PBE0-D3(BJ)/SMD//B3LYP-D4 with 12 explicit outer waters predicts that Ag(C3H3O4)(H2O)3(aq) = Ag(C3H2O4)(H2O)⁻ + 2 H2O + H⁺ (ligand, in any protonation state: malonate) (remark: the same calculation in ωB97M-V/SMD missed its lab check; the method's mean absolute error on like measurements is 2.2 log units) has an acid ionization constant (pK_a) at 25 °C of 0.1.